intermediate in the aqueous cleavage of the P-O bond of PO(OH)2-OSi(OH)3 (a cluster model of phosphosilicate glass) by F⁻, 3 further explicit waters, etchant at 1 mol/L, associative path; at this point: adduct / ωB97M-V/SMD//B3LYP-D4 / Wiberg index of the scissile P–O bond to the leaving group: 0.58 / IAO partial charge of the central P: 2.23 e / IAO charge q(O) of the leaving atom: -1.02 e / Wiberg bond index (WBI) for the new P-F bond: 0.42
He + Al system (two neutral atoms in free space), lowest-energy electronic solution found, classical scattering integral over the repulsive part of the pair potential, energy as E$_{CM}$ / scalar-relativistic Hartree-Fock (remark: not checked against measurements) / diffusion cross section at 100 eV: 1.12 Å² / diffusion cross section at 300 eV: 0.453 Å² / diffusion cross section at 1000 eV: 0.133 Å² / diffusion cross section at 3000 eV: 0.0380 Å²
(10-14) facet of NiCl$_2$, reaction Ni* + Cl* + CH4(g) → Ni(CH3)* + HCl(g) at a top Ni atom (originally bonded to 5 Cl), surface unit cell of 1.44 nm² / HSE06-D3(BJ)//r²SCAN+rVV10 (remark: not checked against measurements; another spin state is close in energy) / ligand-uptake reaction energy: 2.54 eV
V_O defect in amorphous In-Ga-Zn oxide, In/Ga/Zn = 1/3/6, model 1 (154 atoms/cell) / DFT (r2SCAN) (remark: a learned potential made the glass; not checked against measurements) / percolation barrier for migration, referenced to the deepest site, charge +2: 1.58 eV
NbC (space group Fm-3m, cubic), vacancy-mediated W diffusion, substitutional on the Nb site, paired with V_Nb / DFT (r2SCAN) (remark: not checked against measurements) / E$_b$(solute–vacancy), with E$_b$ > 0 for attraction: 0.22 eV
Mg at the (10-12)[1-210] symmetric tilt grain boundary of hcp Ru, one impurity atom per 0.69 nm² / RPBE (remark: only its sign in r2SCAN was checked against measurements) / effect of solute on work of separation, per solute atom, Rice-Wang (positive = cohesion-enhancing, negative = embrittling), without solute rearrangement to other surface sites: -0.31 eV
CO adsorbate on a clean RuAl(110) substrate, associative (non-dissociative) adsorption at 1.00 nm⁻² / r²SCAN+rVV10 / adsorbate net charge from Bader analysis: -0.28 e / work function change upon adsorption: 0.30 eV
a-Si$_3$N$_4$ surface bearing 4.3 NH$_2$ groups and 4.3 NH groups per nm², reaction N-H* + Ru(EtCp)(dmpd) → N-Ru(EtCp)* + Hdmpd (Ru(EtCp)(dmpd) = (2,4-dimethylpentadienyl)(ethylcyclopentadienyl)ruthenium) at a full inhibitor layer of acetic acid (bound by AcOH + NH2* → C2H3O2* + NH3; 4.3 per nm²), less one molecule per cell,, 1.16 nm² periodic slab, gas held at 10 Pa / transition-state theory on rev-vdW-DF2//r²SCAN+rVV10 (remark: not checked against measurements; from a constrained structure, not a true saddle; its edge-sharing tetrahedra may be unusually reactive; one patch of a glass that a learned potential made; the slab has a lower form; with estimated vibrations) / log10(net TOF / s⁻¹) at 150 °C, without competing reactions: -28.9 / log10(net TOF / s⁻¹) at 250 °C, without competing reactions: -23.6 / log10(net TOF / s⁻¹) at 350 °C, without competing reactions: -19.9
Cu (space group Fm-3m, cubic), vacancy-trapped fluorine, F adjacent to 12 Cu / DFT (r2SCAN) (remark: rough, from a coarse k-mesh) / relaxation volume ΔV$_{rel}$: 1.5 Å^3
gas-phase dissociative ionization e⁻ + GaMe(nPr) → GaMe⁺ + nPr + 2 e⁻ / PBE0-D3(BJ)//ωB97X-D3(BJ) (remark: not checked against measurements) / minimum energy thermochemically required for the reaction at 0 K: 8.97 eV
amorphous InGaZnO4, Ga atom (bonded to 4 O; 3.62 Å from the defect) at interstitial H (charge -1; as H on metal; nearest metals In at 1.9 Å, In at 1.9 Å, Ga at 2.8 Å, Ga at 2.8 Å and Zn at 3.2 Å) / DFT (r2SCAN) (remark: not checked against measurements; a learned potential made the glass; usually not the lowest form at this charge; includes a lasting rearrangement of the glass; without the cell's charged background, about 0.2 eV higher per unit of positive charge; with the core hole its sign may differ) / Ga 1s binding energy shift in the initial-state approximation, relative to the Ga mean in the pristine film: -0.40 eV / initial-state contribution to the Ga 1s binding energy shift, referenced to the same atom with no defect present: -0.27 eV
pre-reaction complex of the gas-phase reaction WCl$_5$ + Si(OCH$_3$)(OSiH$_3$)$_3$ → W(CH$_3$O)Cl$_4$ + SiCl(OSiH$_3$)$_3$, doublet; second reactant: a molecular model of a methoxy group; surface modeled: silica / PBE0-D3(BJ)//ωB97X-D3(BJ) (remark: not checked against measurements; strong spin-orbit coupling is left out) / enthalpy at 298 K with respect to the infinitely separated reactants: -72.8 kJ/mol